First-principles data

Task: estimate the G0W0+BSE result for Sr2FeNbO6 [I4/m] (remark: not the ground state).
Answer: binding energy of the first direct exciton 0.507 eV and index of refraction at 589 nm (excitons included) 2.342

Q: What does HSE06+BSE give for cubic zinc peroxide (uniaxial [110] strain of +3%)?
A: The binding energy of the first direct exciton is 1.292 eV, the photon energy of the first optically allowed exciton resonance is 3.175 eV, the reflectance at 589 nm is 10.37 % and the index of refraction n for 589 nm light is 1.950.

Task: estimate the G0W0+BSE result for C8H26Al2N4 [P-1, No. 2].
Answer: binding energy of the first direct exciton 1.178 eV, photon energy of the first optically allowed exciton resonance 5.378 eV and index of refraction at 589 nm (excitons included) 1.650

Task: estimate the HSE06+BSE result for C8H26Ga2N4 [P-1].
Answer: binding energy of the first direct exciton 1.288 eV, photon energy of the first optically allowed exciton resonance 3.784 eV and index of refraction at 589 nm (excitons included) 1.724